Computed values

Calculations on the (131) surface of ScNbB₃ [Cmcm, No. 63] with r²SCAN yield a work function of 3.98 eV.